Calculated properties

## β-Si$_3$N$_4$(0001) (NH$_2$: 6.0 nm⁻², NH: 6.0 nm⁻²), band of the umbrella of CH3 bonded to N (mixed with the antisymmetric deformation of CH3 bonded to Si; 2 modes per cell) at the reacting site after the step N-H* + SiMe3(NMe2) → N-SiMe2(NMe2)* + CH4, cell area 1.5 nm²
rev-vdW-DF2 results
remark: such values missed their lab check in r2SCAN+rVV10; the product may have lower forms
ω$_{harm}$ (intensity-weighted mean): 1407 cm⁻¹

## monoclinic hafnium(IV) oxide, N substitutional on O next to an Y substitutional on Hf, charge +4, at a 3-fold site of O, C1 symmetry, local vibrational mode: the 2nd highest of 3, mainly a stretch of O-N
HSE06 at r2SCAN's lattice results
remark: its lab check passed, but had no case like this
wave number within the harmonic approximation: 1325 cm⁻¹

## bare (0001)-oriented Co, band of the umbrella of CH3 bonded to C (one mode per cell) at the reacting site after the step EtSH → SEt* + H* (EtSH dissociates at a bond to H), cell area 0.8 nm²
r2SCAN+rVV10 results
remark: such values missed their lab check in r2SCAN+rVV10; the product may have lower forms
wave number (harmonic): 1384 cm⁻¹

## diamond cubic Si (space group Fd-3m), vacancy of Si next to interstitial H, charge +1, C3v symmetry, local vibrational mode: the 2nd highest of 2, a bend or wag of H across its bond to Si, 2-fold degenerate
RPBE at r2SCAN's lattice results
vibrational wavenumber in the harmonic approximation using a cell with 64 sites and a single k point: 597 cm⁻¹

## hexagonal boron nitride, H at an interstitial site, at the measured lattice, charge -1, C3v symmetry, local vibrational mode: the only one, mainly a stretch of B-H
hybrid DFT (HSE06) results
wave number within the harmonic approximation: 2594 cm⁻¹

## gaseous SiF3, name: silicon trifluoride
ωB97X-D3(BJ) results
harmonic vibrational wavenumber (mode 1 of 6, in increasing order): 285 cm⁻¹
harmonic vibrational wavenumber (mode 2 of 6, in increasing order): 286 cm⁻¹
harmonic vibrational wavenumber (mode 3 of 6, in increasing order): 402 cm⁻¹
harmonic vibrational wavenumber (mode 4 of 6, in increasing order): 830 cm⁻¹
harmonic vibrational wavenumber (mode 5 of 6, in increasing order): 954 cm⁻¹
harmonic vibrational wavenumber (mode 6 of 6, in increasing order): 954 cm⁻¹

## hydroxylated α-cristobalite SiO$_2$(101) (single silanols, 4.9 OH/nm²), band of the O-H stretch of hydrogen-bonded OH bonded to Si (one mode per cell) at the reacting site after the step Hf-O-H* + SiH3(NiPr2) → Hf-O-SiH3* + HNiPr2 (earlier: HfCl4 binds at O-H and loses Cl as HCl, then H2O replaces the grafted group's Cl with OH, releasing HCl (three times)), cell area 1.6 nm²
r2SCAN+rVV10 results
remark: such values missed their lab check in r2SCAN+rVV10; the product may have lower forms
wave number (harmonic): 3403 cm⁻¹
harmonic band position after H → D exchange: 2486 cm⁻¹

## gaseous CoH2, name: cobalt dihydride
ωB97X-D3(BJ) results
harmonic vibrational wavenumber (mode 1 of 4, in increasing order): 493 cm⁻¹
harmonic vibrational wavenumber (mode 2 of 4, in increasing order): 493 cm⁻¹
harmonic vibrational wavenumber (mode 3 of 4, in increasing order): 1690 cm⁻¹
harmonic vibrational wavenumber (mode 4 of 4, in increasing order): 1828 cm⁻¹